Simulation summary

At the AM05 level, Ca$_{2}$LuSbO$_{6}$ [C2/m] (remark: doubtful: it includes the strain energy of another functional's geometry) shows an E$_{f}$ of -2.73 eV per atom.
According to HSE06+D3(BJ), V$_{2}$TiReS$_{8}$ [Pmm2] (Pmm2-ordered, unlike-pair fraction 57%) has a theoretical energy gap of 0.00 eV.
At the mTASK level, Cd2Hg2ZnTe5 [I-4m2] shows a m$_{e}$* of 0.08 m_0.
At the DFT-LDA level, CsCl-type PdAl (+0.8% (001) biaxial strain) shows a theoretical energy gap of 0.00 eV.